* HfPt2SSe5, sheet, +1% uniaxial strain along a shortest lattice vector: HSE06@PBE theoretical Eg^dir 1.845 eV
* trigonal InGaSe2 (#156), -0.75% biaxial strain in the (0001) plane: GLLB-SC theoretical Eg^dir 1.374 eV
* Pb2ZrSnO6 (Pmm2), +0.5% biaxial strain in the (001) plane: HSE06@PBE theoretical Eg^dir 3.456 eV
* rhombohedral MgCdSn2O6 (#146): DFT (r2SCAN) theoretical Eg^dir 2.280 eV